When N_O in MgP2O6 (C2/c, #15) (Wyckoff site 8f, x = 0.08, y = 0.11, z = 0.15) is calculated with r²SCAN with HSE06 band edges (remark: further charges may be stable), the unpaired electrons (charge 0) is 1 and the unpaired electrons (charge -1) is 0.00.
When O vacancy in Ge(TeO3)2 (P21/c) (site 4e at 0.19 0.09 0.24, in the growth that favours it most) is calculated with r²SCAN with HSE06 band edges (remark: further charges may be stable), the formation energy with Fermi level in mid gap is 1.74 eV.